We ran TM on a neutral vacancy on the Zn sublattice (VZn) (site 4 of 6) in MgZn₆S₇ (R3m) (cell size N_atoms = 42) (remark: doubtful: the moment doesn't fit the electron count, so bands are partly filled on this k-mesh) and found that its net spin magnetic moment per cell is 0.979 Bohr magnetons and its highest spin moment of any atom is 0.168 Bohr magnetons. When BaPbCl₄ (P4/mmm) is calculated with HSE06, the unit-cell parameter a is 5.069 Å, the c lattice constant is 7.194 Å, the density is 4.370 g/cm3, the nearest-neighbor distance averaged over all atoms is 3.080 Å and the closest atom–atom distance is 3.066 Å. When V₃Ru₄Zn(11-20) (R-3m) (slab thickness = 6.3 Å) is calculated with PBEsol, the work function φ is 4.87 eV. We ran HISS on AuAlSe₂ (C2/m) and found that its bulk modulus is 73 GPa.